Simulation summary

crystal; case; functional; remark; result
adsorbed layer of Sc atoms on Al/Sc-terminated Al3Sc(111); supercell area of 1.16 nm²; rev-vdW-DF2; "not checked against measurements; lies above a mixture of thinner and denser layers in rev-vdW-DF2"; mean energy of formation per adsorbate from Sc(s) at 6.9 per nm² 0.11 eV
layer of adsorbed acetylacetonate ligands on the Co/Si-terminated CoSi(100) surface; 1.56 nm² cell, acac: acetylacetonate; r2SCAN+rVV10//rev-vdW-DF2; "not checked against measurements; the slab's lower magnetic state isn't used"; "adlayer energy of formation normalized per adsorbate, 0.6 adsorbates per nm², reference gases CH4, H2O and H2 4.07 eV; adlayer energy of formation normalized per adsorbate, 1.3 adsorbates per nm², reference gases CH4, H2O and H2 4.02 eV; adlayer energy of formation normalized per adsorbate, 1.9 adsorbates per nm², reference gases CH4, H2O and H2 4.15 eV; adlayer energy of formation normalized per adsorbate, 2.6 adsorbates per nm², reference gases CH4, H2O and H2 4.33 eV; adlayer energy of formation normalized per adsorbate, 3.2 adsorbates per nm², reference gases CH4, H2O and H2 4.55 eV; adlayer energy of formation normalized per adsorbate, 3.8 adsorbates per nm², reference gases CH4, H2O and H2 5.02 eV"
NH adlayer on Si-terminated CoSi2(111); supercell area of 1.12 nm²; r2SCAN+rVV10//rev-vdW-DF2; "not checked against measurements; the surface itself rearranges; at best metastable in rev-vdW-DF2; lies above a mixture of thinner and denser layers in rev-vdW-DF2"; adsorbate formation energy averaged over the layer, 13.5 nm⁻², with chemical potentials set by NH3(g) and H2(g) 0.12 eV
iodine adatom layer on the TiN(100) surface exposing both nitrogen and titanium; supercell area of 1.07 nm²; RPBE//rev-vdW-DF2; not checked against measurements; "ΔE_f per adsorbate at 0.9 nm^-2 vs. I2(g), mean -1.56 eV; ΔE_f per adsorbate at 1.9 nm^-2 vs. I2(g), mean -1.43 eV; ΔE_f per adsorbate at 2.8 nm^-2 vs. I2(g), mean -1.33 eV; ΔE_f per adsorbate at 3.7 nm^-2 vs. I2(g), mean -1.21 eV; ΔE_f per adsorbate at 4.7 nm^-2 vs. I2(g), mean -1.08 eV; ΔE_f per adsorbate at 5.6 nm^-2 vs. I2(g), mean -0.99 eV"
NbSi2(10-12) slab with Si termination and an adsorbed layer of Si atoms; supercell area of 1.53 nm²; rev-vdW-DF2; "not checked against measurements; the surface itself rearranges"; "adsorbate formation energy averaged over the layer, 2.0 nm⁻², with chemical potentials set by SiH4(g) and H2(g) -0.46 eV; adsorbate formation energy averaged over the layer, 3.9 nm⁻², with chemical potentials set by SiH4(g) and H2(g) -0.42 eV; adsorbate formation energy averaged over the layer, 5.9 nm⁻², with chemical potentials set by SiH4(g) and H2(g) -0.39 eV"
layer of adsorbed CH on Si-terminated C49 TiSi2(021) (lattice parameters a < c < b); supercell area of 1.36 nm²; r2SCAN+rVV10//rev-vdW-DF2; "not checked against measurements; the surface itself rearranges"; "adsorbate formation energy averaged over the layer, 9.6 nm⁻², with chemical potentials set by CH4(g) and H2(g) 1.45 eV; adsorbate formation energy averaged over the layer, 11.1 nm⁻², with chemical potentials set by CH4(g) and H2(g) 1.55 eV; adsorbate formation energy averaged over the layer, 11.8 nm⁻², with chemical potentials set by CH4(g) and H2(g) 1.62 eV"
Ni(111) slab with a HCOO adsorbate layer; supercell area of 0.85 nm²; r2SCAN+rVV10//rev-vdW-DF2; not checked against measurements; "adlayer energy of formation normalized per adsorbate, 1.2 adsorbates per nm², reference gases H2O, CH4 and H2 1.02 eV; adlayer energy of formation normalized per adsorbate, 2.4 adsorbates per nm², reference gases H2O, CH4 and H2 1.00 eV; adlayer energy of formation normalized per adsorbate, 3.5 adsorbates per nm², reference gases H2O, CH4 and H2 1.00 eV; adlayer energy of formation normalized per adsorbate, 4.7 adsorbates per nm², reference gases H2O, CH4 and H2 0.99 eV; adlayer energy of formation normalized per adsorbate, 5.9 adsorbates per nm², reference gases H2O, CH4 and H2 1.03 eV; adlayer energy of formation normalized per adsorbate, 7.1 adsorbates per nm², reference gases H2O, CH4 and H2 1.07 eV"
adsorbed layer of N atoms on Co(0001); supercell area of 0.85 nm²; r2SCAN+rVV10//rev-vdW-DF2; "not checked against measurements; its magnetic state may differ from rev-vdW-DF2's"; "ΔE_f per adsorbate at 4.7 nm^-2 vs. N2(g), mean -0.20 eV; ΔE_f per adsorbate at 7.1 nm^-2 vs. N2(g), mean -0.12 eV; ΔE_f per adsorbate at 9.4 nm^-2 vs. N2(g), mean 0.00 eV; ΔE_f per adsorbate at 10.6 nm^-2 vs. N2(g), mean 0.12 eV; ΔE_f per adsorbate at 11.8 nm^-2 vs. N2(g), mean 0.18 eV; ΔE_f per adsorbate at 14.1 nm^-2 vs. N2(g), mean 0.39 eV"
adsorbed layer of Cl atoms on Rh(111); supercell area of 1.01 nm²; rev-vdW-DF2; a forced packing, past saturation; ΔE_f per adsorbate at 12.9 nm^-2 vs. Cl2(g), mean -1.08 eV
Mo(111) slab with a NH2 adsorbate layer; supercell area of 1.2 nm²; r2SCAN+rVV10//rev-vdW-DF2; -; "adsorbate formation energy averaged over the layer, 0.8 nm⁻², with chemical potentials set by NH3(g) and H2(g) -1.33 eV; adsorbate formation energy averaged over the layer, 3.3 nm⁻², with chemical potentials set by NH3(g) and H2(g) -1.33 eV; adsorbate formation energy averaged over the layer, 5.8 nm⁻², with chemical potentials set by NH3(g) and H2(g) -1.30 eV; adsorbate formation energy averaged over the layer, 7.5 nm⁻², with chemical potentials set by NH3(g) and H2(g) -1.24 eV; adsorbate formation energy averaged over the layer, 9.2 nm⁻², with chemical potentials set by NH3(g) and H2(g) -1.12 eV; adsorbate formation energy averaged over the layer, 11.6 nm⁻², with chemical potentials set by NH3(g) and H2(g) -0.91 eV"
an adlayer of IrCp on Ir(111); 1.61 nm² cell; RPBE//rev-vdW-DF2; not checked against measurements; "average formation energy per adsorbate with respect to solid Ir, CH4 gas and H2 gas, 0.6 adsorbates/nm² 6.00 eV; average formation energy per adsorbate with respect to solid Ir, CH4 gas and H2 gas, 1.2 adsorbates/nm² 6.11 eV; average formation energy per adsorbate with respect to solid Ir, CH4 gas and H2 gas, 1.9 adsorbates/nm² 6.18 eV; average formation energy per adsorbate with respect to solid Ir, CH4 gas and H2 gas, 2.5 adsorbates/nm² 6.34 eV; average formation energy per adsorbate with respect to solid Ir, CH4 gas and H2 gas, 3.1 adsorbates/nm² 6.64 eV; average formation energy per adsorbate with respect to solid Ir, CH4 gas and H2 gas, 3.7 adsorbates/nm² 6.93 eV"
N(CH3)2 adlayer on Si-terminated NiSi2(111); supercell area of 1.15 nm²; RPBE//rev-vdW-DF2; "not checked against measurements; the surface itself rearranges; a forced packing, past saturation"; adlayer energy of formation normalized per adsorbate, 6.9 adsorbates per nm², reference gases CH4, NH3 and H2 3.82 eV
an adlayer of CHC on Si-terminated hexagonal MoSi2(10-11); 1.07 nm² cell; optB88-vdW//rev-vdW-DF2; not checked against measurements; "adsorbate formation energy averaged over the layer, 0.9 nm⁻², with chemical potentials set by CH4(g) and H2(g) 2.29 eV; adsorbate formation energy averaged over the layer, 1.9 nm⁻², with chemical potentials set by CH4(g) and H2(g) 2.41 eV; adsorbate formation energy averaged over the layer, 2.8 nm⁻², with chemical potentials set by CH4(g) and H2(g) 2.59 eV; adsorbate formation energy averaged over the layer, 4.7 nm⁻², with chemical potentials set by CH4(g) and H2(g) 2.76 eV; adsorbate formation energy averaged over the layer, 6.6 nm⁻², with chemical potentials set by CH4(g) and H2(g) 2.95 eV"
adlayer of Cp on Sc/Si-terminated ScSi(010) (axes c < a < b); supercell area of 1.6 nm²; RPBE//rev-vdW-DF2; not checked against measurements; "adsorbate formation energy averaged over the layer, 0.6 nm⁻², with chemical potentials set by CH4(g) and H2(g) 5.33 eV; adsorbate formation energy averaged over the layer, 1.9 nm⁻², with chemical potentials set by CH4(g) and H2(g) 5.43 eV; adsorbate formation energy averaged over the layer, 2.5 nm⁻², with chemical potentials set by CH4(g) and H2(g) 5.52 eV; adsorbate formation energy averaged over the layer, 3.1 nm⁻², with chemical potentials set by CH4(g) and H2(g) 5.80 eV; adsorbate formation energy averaged over the layer, 3.8 nm⁻², with chemical potentials set by CH4(g) and H2(g) 6.09 eV; adsorbate formation energy averaged over the layer, 4.4 nm⁻², with chemical potentials set by CH4(g) and H2(g) 6.27 eV"
adlayer of atomic Ni on Ni-terminated δ-Ni2Si(100) (axes b < a < c); supercell area of 1.05 nm²; optB88-vdW//rev-vdW-DF2; not checked against measurements; "mean energy of formation per adsorbate from Ni(s) at 1.0 per nm² 0.02 eV; mean energy of formation per adsorbate from Ni(s) at 22.9 per nm² 0.19 eV"
NH adlayer on Si-terminated Mo5Si3(110); supercell area of 1.01 nm²; rev-vdW-DF2; "not checked against measurements; the surface itself rearranges; at best metastable in rev-vdW-DF2"; adsorbate formation energy averaged over the layer, 19.9 nm⁻², with chemical potentials set by NH3(g) and H2(g) 0.13 eV